Calculated properties

- orthorhombic Ca₅Zn₂Al [Fmmm, #69], Sn atom occupying a Zn lattice site, 1 in 8: r²SCAN cell length a 11.19 Å, lattice constant b 11.29 Å, unit-cell edge length c 15.24 Å, mean dopant–nearest-neighbour distance 2.699 Å, volume change per atom 0.872 %